Sb6O7(SO4)2 in #37; r2SCAN; electron effective mass mn* (density of states): 1.3 m_e; conduction band effective density of states Nc at 300 K: 3.8e+19 cm^-3; energy separation between the two lowest conduction bands: 0.22 eV; hole effective mass mp*: 18 m_e; valence-band density-of-states effective mass: 8.2 m_e; effective density of states in the valence band at 300 K: 5.9e+20 cm^-3